Simulation summary

formula	space group	method	result
Ta2Ru3Rh3	Pmmm	r²SCAN	CIELAB lightness L* 81; CIE a* 0.00; color parameter b* -4; chroma in the CIE L*a*b* colour space 4
tetragonal RuNiNb6	I4/mmm	r²SCAN	(ρλ)_max (worst transport axis) 14.6 ×10⁻¹⁶ Ω m²
tetragonal Sr2SiO3Cl2	I4/m	r²SCAN	band gap pressure coefficient 49.9 meV/GPa; calculated slope of Eg versus the natural logarithm of volume -3.08 eV; calculated V(∂Eg^dir/∂V) -3.09 eV; K 61.8 GPa
orthorhombic PtFe5Ti6	Cmmm	r²SCAN	DOS at the Fermi level (SOC included) 0.62 per eV per atom; cohesive energy including spin-orbit coupling 5.03 eV atom⁻¹
tetragonal ZnRh2LaSi	P4/nmm	r²SCAN	average Bader charge of La 1.58 e; average Bader charge of Rh -1.08 e; average Bader charge of Zn 0.10 e; average Bader charge of Si 0.48 e
tetragonal Co2Mg2Ge	P4/mbm	r²SCAN	Vzz(Mg) 1.83 ×10²¹ V/m²; quadrupole asymmetry parameter for magnesium 0.05; magnitude of the Mg quadrupole coupling constant 8.81 MHz; maximum magnesium nuclear quadrupole resonance (NQR) frequency 2.64 MHz; Vzz(Co) 5.95 ×10²¹ V/m²; quadrupole asymmetry parameter for cobalt 0.66
orthorhombic WLa3C3	Cmcm	r²SCAN	W–C nearest-neighbor distance 1.96 Å; La–C nearest-neighbor distance 2.62 Å
monoclinic InTiHf4	C2/m	r²SCAN	Fermi-level DOS projected onto Hf 5d orbitals (per eV per Hf atom) 0.81; Fermi-level DOS projected onto Ti 3d orbitals (per eV per Ti atom) 1.15; Fermi-level DOS projected onto In 5s orbitals (per eV per In atom) 0.030; Fermi-level DOS projected onto In 5p orbitals (per eV per In atom) 0.22
rhombohedral ordered Mg0.5Hg0.5Br	R-3m	r²SCAN+rVV10	mean atomic volume 32 Å³/atom
L12 ZrIr3	Pm-3m	r²SCAN	formation enthalpy -0.8 eV atom⁻¹
rhombohedral magnesium antimonide	R-3c	r²SCAN + SOC	VB spin splitting 0.00 meV; spin-splitting parameter α of the valence band 0.00 eV Å; conduction-electron spin splitting 0.00 meV; CB spin-splitting coefficient α 0.00 eV Å
orthorhombic Nb3CaO6	Immm	r²SCAN	average Bader charge of Ca 1.60 e; average Bader charge of Nb 2.06 e; average Bader charge of O -1.29 e
orthorhombic BiSr2O4	Pbam	r²SCAN	Fermi-level DOS projected onto Sr 4d orbitals (per eV per Sr atom) 0.068; Fermi-level DOS projected onto Bi 6s orbitals (per eV per Bi atom) 0.51; Fermi-level DOS projected onto Bi 6p orbitals (per eV per Bi atom) 0.006; Fermi-level DOS projected onto O 2p orbitals (per eV per O atom) 0.33
tetragonal ordered Hf2.5Ti0.5Ru2	P4/mmm	r²SCAN	DOS at the Fermi level (SOC included) 0.48 per eV per atom; cohesive energy including spin-orbit coupling 6.60 eV atom⁻¹
tetragonal SnGaCu2Te4	I-42m	r²SCAN+rVV10	DOS at the Fermi level (SOC included) 0.33 per eV per atom
Ba2Ga(OH)7	C2/c	r²SCAN	average Bader charge of Ba 1.65 e; average Bader charge of Ga 2.01 e; average Bader charge of O -1.32 e; average Bader charge of H 0.56 e
tetragonal AgLi2F6	P4_2/mnm	r²SCAN shifted to the HSE06 gap	calculated onset energy in excess of the band gap Eg 0.35 eV; direct absorption edge (α = 10 μm⁻¹) 2.50 eV; direct-transition absorption coefficient α(589 nm) 0.00 per μm; ideal solar cell efficiency η (thickness L = 0.5 μm, direct absorption) 9.3 %
Ca2Pt4AuGa3	P-4m2	r²SCAN	average Bader charge of Ca 1.47 e; average Bader charge of Pt -1.02 e; average Bader charge of Au -0.48 e; average Bader charge of Ga 0.55 e
monoclinic PtGeO4	C2/m	HSE	calculated bandgap energy 3.5 eV
cubic GaRuNiHf	F-43m	r²SCAN	DOS at the Fermi level (SOC included) 0.58 per eV per atom
orthorhombic WZrSi	Pnma	r²SCAN	Vzz(Si) -1.17 ×10²¹ V/m²; quadrupole asymmetry parameter for silicon 0.27
CaMgAuZn	F-43m	r²SCAN	free-carrier plasma energy without interband screening 6.91 eV; lowest plasmon energy 11.49 eV; −Re(ε)/Im(ε) at a wavelength of 633 nm 3.3; solar absorptance of an opaque sample 16 %; fraction of daylight transmitted by a 10-nm-thick film 49 %; mean imaginary dielectric constant ε₂ due to interband transitions at wavelengths of 800 to 2500 nm 38
filled skutterudite Fe4PrP12	-	r²SCAN	Vzz(Pr) 0.00 ×10²¹ V/m²; Vzz(Fe) 2.68 ×10²¹ V/m²; quadrupole asymmetry parameter for iron 0.00; Vzz(P) -5.47 ×10²¹ V/m²; quadrupole asymmetry parameter for phosphorus 0.70
rhombohedral HgPb4F10	R-3m	r²SCAN	fluorine 2p occupation number per atom 5.6; DOS-weighted average of E − E_VBM over occupied F 2p states -2.57 eV
tetragonal Zn2AgRu	P4/mmm	r²SCAN	mean atomic volume 14 Å³/atom
tetragonal GaRh4Fe3	P4/mmm	r²SCAN	μ0M 1.43 T; degree of spin polarisation at the Fermi energy -73 %
monoclinic VZrO4	P2_1/c	r²SCAN+U	stiffness coefficient c11 336 GPa; stiffness coefficient c12 189 GPa; stiffness coefficient c13 140 GPa; stiffness coefficient c22 311 GPa; stiffness coefficient c23 182 GPa; stiffness coefficient c33 370 GPa
BaRh6Si4	P-6m2	r²SCAN	interband part of Im ε(ω) at a photon energy of 3 eV 13; interband part of Im ε(ω) at a photon energy of 5 eV 8.2
ZrNi2Pt	Cmcm	r²SCAN	interband part of Im ε(ω) at a photon energy of 3 eV 21; interband part of Im ε(ω) at a photon energy of 5 eV 10
orthorhombic Al11Cu9Ni4	Cmmm	r²SCAN	(ρλ)_max (worst transport axis) 22.8 ×10⁻¹⁶ Ω m²
tetragonal ordered Hf0.5Ti0.5Al	P4/mmm	r²SCAN	interband part of Im ε(ω) at a photon energy of 3 eV 14; interband part of Im ε(ω) at a photon energy of 5 eV 9.8
orthorhombic NbCa3As3O	Pnma	r²SCAN shifted to the HSE06 gap	a-axis refractive index at 589 nm 2.99; refractive index along the b axis at 589 nm 4.36; refractive index along the c axis at 589 nm 4.31